monoclinic InAl$_2$AsPSb (space group C2)
functional: PBEsol
volume per atom: 25.5 A^3/atom

cubic ScTiAl$_4$ (space group F$\bar{4}$3m), constrained to the ScHfAl$_4$ lattice
functional: HSE06
electronic DOS in a window of about ±0.2 eV centered on the Fermi energy: 0.379 states/eV per atom

cubic Mg$_6$NPAs$_2$ (space group Fm$\bar{3}$m)
functional: PBEsol
remark: without LO-TO splitting
highest phonon wavenumber at q = 0 (without LO–TO splitting): 564 cm-1

CsRbTlInTe2 (space group Pm)
functional: GAM
ΔH$_f$: -0.54 eV per atom

Ga5Al3TeSe7 (space group P3m1), -2.25% biaxial strain in the (0001) plane, other dimensions held
functional: PET-OMat-S+D3(BJ) (machine-learned potential)
remark: without LO-TO splitting
highest phonon wavenumber at q = 0 (without LO–TO splitting): 462 cm-1

rhombohedral KIn$_2$Cu$_3$P$_2$ (space group R$\bar{3}$m)
functional: PET-OMAD-S (machine-learned potential)
remark: without LO-TO splitting
highest phonon wavenumber at q = 0 (without LO–TO splitting): 354 cm-1

orthorhombic V$_6$Pd$_2$CuAu (space group Amm2)
functional: vdW-DF3-opt2
volume per atom: 13.8 A^3/atom

monoclinic TiHf$_2$NbC$_2$ (space group Pm)
functional: PBEsol
minimum optical phonon frequency ω$_{min}$ at the Γ point (imaginary modes negative): 129.3 cm-1
electron-phonon coupling strength λ: 0.355
electron mean free path at 300 K: 5.205 nm

monoclinic SrCa$_3$Ag$_6$In$_2$ (space group Pm)
functional: LDA
remark: doubtful: it includes the strain energy of another functional's geometry
ΔH$_f$: -0.33 eV per atom

cubic TiAg$_2$In (space group F$\bar{4}$3m)
functional: PBEsol
ΔH$_f$: -0.02 eV per atom

trigonal TiPt$_2$S$_2$Se$_4$ (space group P3m1), under 4 GPa
functional: r2SCAN+D3(BJ)
remark: without LO-TO splitting
highest phonon wavenumber at q = 0 (without LO–TO splitting): 340 cm-1

triclinic Al$_4$Se$_4$BrClI$_2$ (space group P1), constrained to the Al$_4$Te$_4$BrClI$_2$ lattice
functional: SCAN0
calculated minimum vertical band gap: 3.744 eV